PET-MAD-S 1.6 (machine-learned potential) run on HfZrTi2N4 (R-3m) finished: incompressibility = 229 GPa
PET-MAD-S 1.6+D3(BJ) (machine-learned potential) run on In4Te2SeS (Cm) finished: incompressibility = 28 GPa
MACE-MPA-0 (machine-learned potential) run on CoZn4O5 (Immm) finished: incompressibility = 169 GPa
PET-OMat-S (machine-learned potential) run on Al6As4BiSb (C222) finished: incompressibility = 57 GPa
PET-OMAD-S (machine-learned potential) run on Sn8Ge4Pb3Si (P3m1) finished: incompressibility = 43 GPa
PET-OMat-S (machine-learned potential) run on Li4AgCuBi2 (R3m) finished: incompressibility = 42 GPa
SevenNet-l3i5 (machine-learned potential) run on LaTiGe2 (Cmcm) finished: incompressibility = 81 GPa
PET-OMAD-S (machine-learned potential) run on AlB3P2As2 (R3m) finished: incompressibility = 118 GPa
RPBE run on Ge4Te3S (Pm-3m) finished: incompressibility = 47 GPa
rigid-ion Morse (force field) run on CoMg3ZnO5 (Imm2) finished: incompressibility = 171 GPa
PBE run on BaSrCuO3 (C2/m) finished: incompressibility = 87 GPa
MACE-MPA-0+D3(BJ) (machine-learned potential) run on In2SeS (P63mc) finished: incompressibility = 35 GPa
MACE-MPA-0+D3(BJ) (machine-learned potential) run on SrCaTi2O6 (Fm-3m) finished: incompressibility = 184 GPa
CHGNet 0.3.0 (machine-learned potential) run on rock-salt HfN (Fm-3m) finished: incompressibility = 248 GPa [experiment: bulk modulus = 306 GPa (rock salt, from single-crystal elastic constants)]
MACE-MPA-0 (machine-learned potential) run on HfTaNbC3 (P3m1) finished: incompressibility = 331 GPa
SevenNet-0 (machine-learned potential) run on ZnCd3Se4O12 (P-1) finished: incompressibility = 69 GPa
MACE-MPA-0 (machine-learned potential) run on TiCrN2 (P4/mmm) finished: incompressibility = 210 GPa
GFN1-xTB (tight binding) run on HfZrTi6N8 (P2/m) finished: incompressibility = 229 GPa
PET-OMat-S (machine-learned potential) run on Li4Zn4As3P (P-43m) finished: incompressibility = 65 GPa
SevenNet-0 (machine-learned potential) run on RuNiSi2 (Pmn21) finished: incompressibility = 165 GPa
MACE-MPA-0 (machine-learned potential) run on GaB5Sb5As (Cm) finished: incompressibility = 99 GPa
MACE-MPA-0 (machine-learned potential) run on BaSrZnTeO6 (F-43m) finished: incompressibility = 108 GPa
PET-OMAD-S (machine-learned potential) run on Ga2Al2Se3S3 (Cm) finished: incompressibility = 60 GPa
r²SCAN+rVV10 run on In2AsP (P3m1) finished: incompressibility = 65 GPa